DFT results

Calculations on Sc3GaO6 (space group R-3) with r2SCANh yield a computed band gap of 5.95 eV.

With DFT-HSE06, we obtain for Zn4OSe3 (space group P-43m) a computed band gap of 1.38 eV.

With DFT-r2SCAN, we obtain for Ti4ZnGa5 (space group P4/m) a computed band gap of 0.00 eV.

With DFT-r2SCAN, we obtain for Ti(SeO3)2 (space group P21/c) a computed band gap of 2.93 eV.